Computed values

Task: estimate the transition-state theory on rev-vdW-DF2//r2SCAN+rVV10 result for the reaction Hf(MeCp)2Me(OMe) → C14H19HfO* + H* (by C-H scission; Hf(MeCp)2Me(OMe) = methoxo(methyl)bis(methylcyclopentadienyl)hafnium) at a full inhibitor layer of bis(dimethylamino)dimethylsilane (bound by SiMe2(NMe2)2 → SiC6H17N2* + ½ H2; 1.9 per nm²) on bare Ru(0001) (1.57 nm² cell, gas at 10 Pa) (remark: not checked against measurements; the inhibitors move aside, over an unknown barrier; with estimated vibrations).
Answer: Arrhenius parameter Ea for the rate constant from the adsorbed state at 250 °C 1.55 eV, log10 of the rate constant from the adsorbed state in s⁻¹ at 250 °C -4.5, base-10 logarithm of the reverse rate coefficient in s⁻¹ at 250 °C 6.7 and base-10 logarithm of the reactive sticking coefficient, 250 °C -17.6

Q: What does transition-state theory on rev-vdW-DF2//r2SCAN+rVV10 give for the reaction Ru(chd)(CO)3 → Ru(chd)(CO)2* + CO (Ru(chd)(CO)3 = tricarbonyl(1,3-cyclohexadiene)ruthenium) on OH-terminated amorphous SiO2 (4.1 OH nm⁻²) (surface cell area 1.45 nm², p = 10 Pa) (remark: this method missed its lab check on sticking probabilities; a lower path may exist; one patch of a glass that a learned potential made; the slab has a lower form; with estimated vibrations)?
A: The Arrhenius parameter Ea for the rate constant from the adsorbed state at 250 °C is 1.78 eV, the log10 of the rate constant from the adsorbed state in s⁻¹ at 250 °C is -2.3, the base-10 logarithm of the reverse rate coefficient in s⁻¹ at 250 °C is 11.2 and the base-10 logarithm of the reactive sticking coefficient, 250 °C is -14.6.

Q: What does transition-state theory on rev-vdW-DF2//r2SCAN+rVV10 give for the reaction N-H* + HfCp(NMe2)3 → N-Hf(C5H5)(NMe2)2* + HNMe2 (HfCp(NMe2)3 = (cyclopentadienyl)tris(dimethylamido)hafnium) at a full inhibitor layer of benzenethiol (bound by PhSH + NH2* → C6H5S* + NH3; 3.4 per nm²), less one molecule per cell, on amorphous Si3N4 surface with 4.3 NH2 nm⁻² and 4.3 NH nm⁻² (surface cell area 1.16 nm², p = 10 Pa) (remark: not checked against measurements; its edge-sharing tetrahedra may be unusually reactive; one patch of a glass that a learned potential made; the slab has a lower form; with estimated vibrations)?
A: The Arrhenius parameter Ea for the rate constant from the adsorbed state at 250 °C is 1.84 eV, the log10 of the rate constant from the adsorbed state in s⁻¹ at 250 °C is -7.8, the base-10 logarithm of the reverse rate coefficient in s⁻¹ at 250 °C is 12.4 and the base-10 logarithm of the reactive sticking coefficient, 250 °C is -20.5.

Task: estimate the transition-state theory on optB88-vdW//r2SCAN+rVV10 result for the reaction SiH(NMe2)3 → Si(NMe2)3* + H* (SiH(NMe2)3 = tris(dimethylamino)silane) at a full inhibitor layer of (dimethylamino)trimethylsilane (bound by SiMe3(NMe2) → SiC5H14N* + ½ H2; 2.0 per nm²) on bare W(110) (1.48 nm² cell, gas at 10 Pa) (remark: not checked against measurements; from a constrained structure, not a true saddle; with estimated vibrations).
Answer: Arrhenius parameter Ea for the rate constant from the adsorbed state at 250 °C 1.79 eV, log10 of the rate constant from the adsorbed state in s⁻¹ at 250 °C -7.0 and base-10 logarithm of the reactive sticking coefficient, 250 °C -18.1

Q: What does transition-state theory on HSE06-D3(BJ)//r2SCAN+rVV10 give for the reaction O-H* + GaCl3 → O-GaCl2* + HCl at a full inhibitor layer of (dimethylamino)trimethylsilane (bound by SiMe3(NMe2) + H* → SiC3H9* + C2H7N; 2.7 per nm²) on amorphous Al2O3 with 7.2 OH per nm² (1.11 nm² cell, gas at 10 Pa) (remark: not checked against measurements; one patch of a glass that a learned potential made; the slab has a lower form; with estimated vibrations)?
A: The Arrhenius parameter Ea for the rate constant from the adsorbed state at 250 °C is 1.22 eV, the log10 of the rate constant from the adsorbed state in s⁻¹ at 250 °C is 1.4, the base-10 logarithm of the reverse rate coefficient in s⁻¹ at 250 °C is 10.2 and the base-10 logarithm of the reactive sticking coefficient, 250 °C is -3.2.